Computed values

low-cristobalite SiO2(101) (single-silanol coverage: 4.9 nm⁻²), band of the antisymmetric Si-O stretch of O bonded to two Si (one mode per cell) at the reacting site before the step O-SiMe3* + InMe3 → O-InMe2* + SiMe4 (earlier: SiMe3(NMe2) binds at O-H and loses NMe2 as HNMe2), in-plane cell area of 1.6 nm²; r2SCAN+rVV10 (remark: such values missed their lab check in r2SCAN+rVV10); ω_harm 1085 cm^-1; harmonic band position after H → D exchange 1085 cm^-1
adsorbed COH on Rh(100); rev-vdW-DF2; net Bader charge of the adsorbate -0.30 e; adsorption-induced work function shift Δφ for a surface area of 1.16 nm² per adsorbate -0.21 eV; top harmonic vibrational frequency of the adsorbed species 3539 cm^-1
hydrogen-covered germanium (001) 2×1 surface, reaction Si2H6(g) + H* → SiH3* + SiH4(g) (exchange with a surface group; the molecule's Si atom gives one of its own H atoms to the leaving group, and takes the surface's) at a surface Sn atom next to Ge, A = 2.56 nm² per surface cell; transition-state theory on r2SCAN+rVV10 (remark: not checked against measurements); log10 of the number of barrier crossings per second per free site from the gas at 1 Torr, 300 °C -11.1; log10 of the number of barrier crossings per second per free site from the gas at 1 Torr, 400 °C -9.1; log10 of the number of barrier crossings per second per free site from the gas at 1 Torr, 500 °C -7.5; log10(k/s⁻¹) from the adsorbed state at 300 °C -3.1; log10(k/s⁻¹) from the adsorbed state at 400 °C -0.7; log10(k/s⁻¹) from the adsorbed state at 500 °C 1.1
a free-standing (101) film of 6 cation layers cut from anatase (I41/amd) TiO2, 2×1 cell, bare, doped with 2 Sm for Ti and 1 O vacancy per 39 Å² cell, dopants in the outermost cation layer; one-shot HSE06 on r2SCAN+rVV10 orbitals and geometries (remark: the same calculation in r2SCAN+rVV10 missed its lab check); segregation energy relative to the film midplane, with E_seg < 0 meaning segregation is favourable -0.313 eV per Sm
monoclinic HfO2(001)/amorphous SiO2 stack, Si atom (bonded to 3 O at 1.67 to 1.74 Å and 1 Hf at 2.82 Å; 1.3 Å from the defect's centre; 0.7 Å into the amorphous SiO2 from the interface) at an O vacancy (charge 0; 0.6 Å into the amorphous SiO2 from the interface) in a stack; PBEsol ΔSCF on HSE06 geometries (remark: atoms' shifts narrowly missed their lab check; one small model of the interface; the frozen core made Si's shifts 12% too large in test molecules); Si 2p chemical shift relative to the same atom in the absence of the defect -1.06 eV; Si 2p ΔBE, initial-state part (with defect minus without, same atom) -0.56 eV; core-hole screening contribution to the Si 2p shift with respect to the same atom in the absence of the defect -0.50 eV
amorphous SiBCN with 8% H (modelled as Si28B24N54C8H10), reaction Si-N + CH3OH → Si-OCH3 + H-N of one molecule with one Si-N bond, at one 1.84 Å bond picked for a low transition state and for a low product, with the attacked Si bonded to 4 N, and the leaving N to 3 Si at angles of 108° and 129° to the bond; rev-vdW-DF2 on r2SCAN+rVV10 geometries (remark: barely checked against measurements; the glass is a bond-switching model; this glass's gap and easiest reactions may be those of defects; probably about 0.2 eV too low, to judge by coupled cluster on molecules); transition state energy ETS (referenced to the free gas and pristine glass) -0.49 eV; Ea (from the molecule's lowest state next to the bond) 0.45 eV
WN in Pm-3m, interstitial C, under 1 bar each of CH4 and H2, if no compound forms; PBEsol on rescaled r2SCAN geometries (remark: not checked against measurements; beyond the dilute limit, so only a formal value); log10 of the carbon solubility (atoms per host atom) at 800 °C -0.6
GaEt3 adsorbed on Ge(100)-(2×1), with one Cl on each dimer atom, coverage 0.78 per nm², intact; r2SCAN+rVV10 (remark: at best metastable, as a reacted form is lower in r2SCAN+rVV10); shortest Ga(adsorbate)-Cl(surface) bond length 2.93 angstrom; largest change in Ga-C bond length on adsorption 0.012 angstrom
Mo(N(CH3)2)4* → Mo(N(CH3)2)3* + N(CH3)2* on O-precovered Mo(321) (10.8 O nm⁻²), in-plane cell area 1.67 nm²; harmonic transition-state theory on rev-vdW-DF2 (remark: this method missed its lab check on clean surfaces' barriers; the layer rearranges into a higher form than its reference, and a lower one may exist; the barrier may be far too high, as the path may not begin at the reactant's lowest pose; may be too fast, as any rise to the separated fragments isn't counted); log10 of the forward rate constant in s⁻¹ at 200 °C 6.8; log10 of the forward rate constant in s⁻¹ at 300 °C 7.8; log10 of the forward rate constant in s⁻¹ at 400 °C 8.6
amorphous ternary oxide containing indium and zinc in a mole ratio of 1 to 2, O atom (bonded to 1 In and 3 Zn; 2.86 Å from the defect) at an O vacancy holding two H (charge +2; as one H on metal and a hydroxyl; the missing O was bonded to 2 In and 1 Zn; nearest metals Zn at 1.9 Å, In at 2.0 Å, In at 2.0 Å, In at 3.2 Å and Zn at 3.9 Å); LAK on r2SCAN geometries (remark: such values missed their lab check; a learned potential made the glass; the sign means little, as η is near 1); ¹⁷O NMR quadrupolar coupling parameter C_Q -1.98 MHz
silicon in Fd-3m, cubic, Pt on Si's site at the Frank partial of vacancy type, Burgers vector 1/3⟨111⟩, line along ⟨110⟩, fault plane (111), core structure: 5/7 ring, with every atom fourfold, one defect per 15.4 Å of line; r²SCAN (remark: this method missed its lab check); binding energy to the dislocation in charge state 0 (positive = attractive) 1.60 eV; binding energy to the dislocation in charge state -1 (positive = attractive) 1.77 eV
six-coordinated surface site of GaF3(01-12), reaction Ga(Me2amd)2* + F* + H(Me2amd)(g) → Ga(Me2amd)3* + HF(g) (Me2amd = N,N'-dimethylacetamidinate) at a top Ga atom (originally bonded to 6 F), surface area of 2.01 nm² per cell; HSE06-D3(BJ)//r2SCAN+rVV10 (remark: not checked against measurements; a state may be metastable); ligand uptake energy (negative = exothermic) 0.93 eV
single chlorine atom on the (100) face of tantalum; RPBE (remark: not checked against measurements); adatom adsorption energy, E_ads = E(slab+atom) − E(slab) − E(atom) -4.259 eV
amorphous Ga-Zn oxide (Ga:Zn = 1:2), O atom (bonded to 2 Ga and 2 Zn; 2.84 Å from the defect) at an O vacancy holding two H (charge 0; as two H on metals; the missing O was bonded to 2 Ga and 1 Zn; nearest metals Zn at 1.7 Å, Ga at 2.3 Å, Ga at 2.3 Å, Zn at 3.4 Å and Ga at 3.4 Å); r²SCAN (remark: such values missed their lab check; a learned potential made the glass); ¹⁷O NMR quadrupolar coupling parameter C_Q 2.42 MHz; asymmetry parameter of the nuclear quadrupole interaction 0.48
Co in P63/mmc, cleavage through a sheet of Ca on Co sites in the (0001) plane, 4.78 Ca per nm² or 1 per 4 primitive cells of the plane, neutral cell, cut between atomic planes 1.98 Å apart; GGA-PBEsol (remark: not checked against measurements); energy per unit cross-sectional area to cleave into two relaxed surfaces 2.04 J/m2
SiGe oxide etching by OH⁻(aq) (cluster Ge(OH)3-OSiH3, Ge-O bond broken), no extra explicit H2O, [etchant] = 1 M, associative mechanism; ωB97M-V/SMD//B3LYP-D4 (remark: this method missed its lab check; with so few waters the barrier may be far off); gas-phase ΔEel part of the activation Gibbs energy at 25 °C 11.2 kJ/mol; solvation part of ΔG_act (continuum model, T = 25 °C) 28.4 kJ/mol; zero-point correction to the Gibbs free energy barrier at 25 °C -1.7 kJ/mol; ΔH‡_thermal (25 °C, excl. ZPE) -3.5 kJ/mol; entropy term (-TΔS) of the free energy barrier at 25 °C 7.6 kJ/mol
BaZrO3 perovskite (1 Mg_Zr + 1 O vacancy per 8 f.u.), lowest-energy configuration found, relaxed to zero stress, space group P4mm; DD-PBE0 on r2SCAN+rVV10 geometries (remark: not checked against measurements; its symmetry isn't settled); theoretical bandgap 4.64 eV
H-covered (000-1) surface of InN, reaction AlCl3(g) + H* → AlCl2* + HCl(g) (exchange with a surface group; the molecule's Cl atom bonds to the surface group's H atom, and the rest of the molecule stays on the surface) at a surface N atom, H coverage of 3/4 monolayer, surface supercell of 1.30 nm²; transition-state theory on RPBE//r2SCAN+rVV10 (remark: not checked against measurements); log10(k/s⁻¹) from the adsorbed state at 400 °C -4.9; log10(k/s⁻¹) from the adsorbed state at 550 °C -1.4; log10(k/s⁻¹) from the adsorbed state at 700 °C 1.1
regular Si–O bond near the interface between amorphous SiO2 and amorphous Al2O3 on top of it, 0.4 Å into the amorphous Al2O3 from interface 1, total charge 0, reaction: Si-O + H2O → Si-OH + H-O; HSE06 + transition-state theory with a kT/h prefactor (remark: one path at one site in one model; not checked against measurements); log10(k_reverse [s⁻¹]) at 125 °C, incl. ZPE -11.3; log10(k_reverse [s⁻¹]) at 400 °C, incl. ZPE -1.2
Ru(tmm)(CO)3 adsorbed on Al-terminated RuAl(100) precovered with 6.2 CH3 per nm², 1.61 nm² cell, tmm: trimethylenemethane; RPBE//rev-vdW-DF2 (remark: the same calculation in rev-vdW-DF2 missed its lab check on clean surfaces); binding energy to the surface (negative if bound) 0.54 eV; adsorption energy relative to that on the clean surface (positive = destabilized) 0.80 eV
ditantalum nitride in P-31m, trigonal, Ar interstitial, other low-energy Ar position, 6 Ta + 8 N coordination, distance to nearest ideal Ta site 2.16 Å; PBEsol on rescaled r2SCAN geometries (remark: not checked against measurements; the lowest interstitial has a host atom off its site, which may take a high barrier to reach); relative energy above the r2SCAN lowest-energy site, where Ar has 6 Ta and 6 N nearest neighbors and host Ta atoms are relaxed off their lattice sites, no ZPE 0.25 eV
amorphous ternary oxide containing gallium and zinc in a mole ratio of 5 to 1, O atom (bonded to 3 Ga; 3.53 Å from the defect) (the lower in coupling of 2 such) at interstitial H (charge -1; as a hydroxyl; nearest metals Ga at 2.4 Å, Ga at 2.6 Å, Ga at 2.7 Å, Zn at 3.0 Å and Ga at 3.2 Å); HSE06 on r2SCAN geometries (remark: such values missed their lab check; a learned potential made the glass; metals trap two of the electrons); ¹⁷O NMR quadrupolar coupling parameter C_Q 5.05 MHz
diffusion of the N vacancy along the Σ13 (320)[001] symmetric tilt grain boundary in rock-salt TiN; r²SCAN (remark: not checked against measurements); defect segregation energy, E_seg, from the TiN bulk to the boundary (negative for attraction) -0.36 eV
Cu2O(111) (clean surface), etch step Cl2(g) → 2 Cl (each on 1 Cu), with the surface's Cu-Cu formed, and Cu-Cu and Cu-Cu parted (Cl2 breaking its Cl-Cl bond), simulation cell of 1.24 nm²; HSE06-D3(BJ)//r2SCAN+rVV10 (remark: not checked against measurements; its electronic state is in doubt; the surface is metastable, as it has a lower form); product energy relative to the separated reactants -3.54 eV